First-principles data

1. Bi3FeO (Pm-3m): r2SCAN meta-GGA (remark: not the ground state; doubtful; without LO-TO splitting) highest optical phonon frequency at Γ 172 cm⁻¹
2. cubic In3GaBi4 (P-43m, no. 215): optB88-vdW calculated band-gap energy 0.00 eV
3. monoclinic Y2O2S (yttrium oxide sulfide) (C2/c, no. 15): r2SCAN meta-GGA (remark: without LO-TO splitting) highest optical phonon frequency at Γ 577 cm⁻¹
4. orthorhombic Ag2PdPt5 (Amm2, no. 38): r2SCAN-L E_form 0.01 eV/atom